Simulation summary

formula  space group  case  functional  remark  result
aqueous conversion of [FeI2(H2O)4]⁺ (octahedral, sextet) to [FeI2(H2O)3]⁺ (trigonal bipyramidal, sextet)  -  balanced with H2O(l)  LC-ωPBE-D3(BJ)/SMD//B3LYP-D4 with no outer waters  not checked against measurements  ΔG⦵ at 25 °C 13.4 kJ/mol
α-cristobalite SiO2(101) with 4.9 single silanols per nm²  -  etch step (*O)3SiCl + HCl(g) + H2O(g) → (*O)2SiCl2 + *OH + H2O(g) (HCl breaking the Si-O back bond, with H2O as the proton's relay), 1.63 nm² cell  RPBE//r2SCAN+rVV10  not checked against measurements; a proton is already shared or passed in the adsorbed state  simultaneous adsorption energy of both reactant molecules (below zero when bound) -0.44 eV
In-Zn-O in the amorphous phase (In:Zn at. ratio 1:2)  -  O atom (bonded to 2 In and 2 Zn at 1.89 to 2.15 Å), pristine, quenched model 7  LAK on r2SCAN geometries  such values missed their lab check; a learned potential made the glass  nuclear quadrupole coupling constant C_Q of ¹⁷O -1.66 MHz
SiO2 on Si0.75Ge0.25(110) strained to the silicon lattice  -  Si dangling bond (backed by three Si, a centre of the Pb family) near the interface, 0.7 Å into the Si0.75Ge0.25 from interface 2, total charge 0, reaction: Si• + H2O → Si-OH + H  r2SCAN + transition-state theory with a kT/h prefactor  one path at one site in one model; the bonds that change differ from those named; the released atom ends up bonded, not free; the products have a lower arrangement; not checked against measurements  base-10 logarithm of the reverse rate constant (s⁻¹) including zero-point energy at 125 °C 5.9; base-10 logarithm of the reverse rate constant (s⁻¹) including zero-point energy at 400 °C 9.0
HZO  Pc, #7  Sc-on-Hf substitution next to an Y-on-Zr substitution, polar orthorhombic phase, Hf and Zr in alternate (001) planes, charge 0, atom: Sc with 7 O at 2.08 to 2.26 Å, part of the defect  r2SCAN ΔSCF  such values missed their lab check, which had only other elements  Sc 2p XPS chemical shift vs. Sc on the Hf site (q = -1) 0.05 eV; initial-state contribution to the Sc 2p core-level shift relative to substitutional Sc on the Hf site in charge state -1 0.02 eV; final-state relaxation contribution to the Sc 2p BE shift (reference: Sc on the Hf sublattice at charge -1) 0.03 eV
H/Si(100)-(2×1) (1 H per dimer atom, then H → I at 5.1 nm⁻²)  -  recoil ejection of I from the surface, outermost I coordinated to 1 Si of the surface, one run after a 4.136 eV kick straight out along the normal, lateral cell area 1.18 nm², 0 K  r2SCAN molecular dynamics  -  restoring force F acting on the recoiling I atom at 22.79 fs 1.94 eV/Å; restoring force F acting on the recoiling I atom at 44.79 fs 1.98 eV/Å; restoring force F acting on the recoiling I atom at 73.39 fs 1.78 eV/Å; restoring force F acting on the recoiling I atom at 112.99 fs 1.19 eV/Å; restoring force F acting on the recoiling I atom at 165.79 fs 0.28 eV/Å
In-Zn-O in the amorphous phase (In:Zn at. ratio 1:5)  -  O atom (neighbours Zn at 1.94 Å (which has 4 O), Zn at 1.95 Å (4 O), In at 2.11 Å (5 O); 3.9 Å from the defect) at an O vacancy (charge 0; the missing O was bonded to 1 In and 3 Zn; nearest metals Zn at 1.6 Å, Zn at 2.1 Å, Zn at 2.3 Å, In at 2.6 Å and Zn at 3.3 Å)  HSE06 ΔSCF on r2SCAN geometries  not checked against measurements; a learned potential made the glass  O 1s core-level binding energy shift relative to the O average in the defect-free film -0.66 eV
AlAs  F-43m  recoiling As atom, bonded to 4 Al, 144-atom cell at 0 K, kicked along [0.32 -0.48 1], 26° from pointing at a bonded neighbour, on a line that passes 1.1 Å from the Al atom 2.2 Å ahead, one trajectory after a recoil of 18.8 eV  RPBE on r2SCAN geometries  not checked against measurements  stored energy E_stored of the displacement damage after structural relaxation 4.70 eV
wurtzite gallium nitride  P63mc, #186  Be-on-Ga substitution next to the N vacancy, total spin moment of 1 μB in the +1 charge state and 0 μB in the 0 charge state  DD-r2SCAN  one charge is never the lowest (negative U); such values missed their lab check  luminescence band width at 0 K for capture of an electron by the defect with charge +1 0.42 eV
heavily Zn-doped γ-InSe (R3m), [Zn] = 3.4×10²⁰ cm⁻³ (2% of In sites)  -  3D bulk layered phase, charge-neutral ordered dopants, site bonded to 3 Se and 1 In, lower half of its layer along z, undoped r2SCAN+rVV10 cell, 3m dopant site, no spin-orbit  LAK on r2SCAN+rVV10 geometries  the same calculation in HSE06 missed its lab check; another form is close in energy, and other methods may prefer it  theoretical ΔE_g on doping (host-like band edges) -0.040 eV
BH3(ad) → BH2(ad) + H(ad) on Cp/Mo(110) (Cp precoverage 2.3 × 10¹⁴ cm⁻²)  -  lateral cell area: 1.75 nm²  r2SCAN+rVV10//rev-vdW-DF2  the same calculation in rev-vdW-DF2 missed its lab check on clean surfaces' barriers; the barrier may be too high, as the path starts above the reactants' lowest state  barrier height from the adsorbed reactant to the transition state 0.53 eV; reverse activation energy relative to the separately adsorbed products 0.75 eV
SiI2N(C(CH3)(NCH(CH3)2))(CH(CH3)2)* → iPr-amd* + SiI2* on the Co/Si-terminated CoSi2(110) surface  -  iPr-amd: N,N'-diisopropylacetamidinate  rev-vdW-DF2  further bonds break past the saddle  N-Si bond length in the transition state (breaking bond) 2.13 Å; magnitude of the TS imaginary frequency with the slab atoms held fixed 51 1/cm; q_ads(TS), net Bader charge -0.67 e; zero-point vibrational energy correction to the forward reaction barrier 0.00 eV
In diffusion along the coincidence interface of Ir(111) with Ti-terminated TiN(111)  -  matched at 16:13 surface cells, rotated by 13.9°, TiN strained by 0.8% and 0.8%  DFT-PBEsol  the same calculation in r2SCAN missed its lab check; an idealized interface; metastable, as the host can rebuild around the defect  energy of the In–vacancy complex on Ir sites above the most stable In configuration there 1.12 eV
vapor-phase ligand metathesis of MoO2Br2 with TiCl4 giving MoO2BrCl and TiBrCl3  -  -  r2SCAN-D4//ωB97X-D3(BJ)  not checked against measurements  Δ_rH(298 K) 3.7 kJ/mol
monoclinic zirconia  P21/c, #14  Au-on-Zr substitution, charge 0, spin 1/2, about C1 symmetry, nucleus: O with 2 Zr at 2.08 to 2.12 Å and 1 O at 2.38 Å, with the most spin  DFT-HSE06  this charge is never the stable one  smallest-magnitude principal value of the ¹⁷O hyperfine tensor 74.1 MHz; ¹⁷O principal hyperfine coupling constant (middle by magnitude) 76.3 MHz; ¹⁷O A-tensor eigenvalue of largest magnitude -284 MHz; core-polarisation term of the isotropic ¹⁷O HFCC 103 MHz
Zn atom adsorbed on Rh(111) at a Zn precoverage of 15.9 nm⁻²  -  lateral cell area: 1.01 nm²  r2SCAN+rVV10//rev-vdW-DF2  the same calculation in rev-vdW-DF2 missed its lab check on clean surfaces; the slab's lower magnetic state isn't used  surface binding energy of the adsorbate, E_b (negative if bound) -0.77 eV; change in adsorption energy relative to the clean surface (positive = weaker binding) 1.36 eV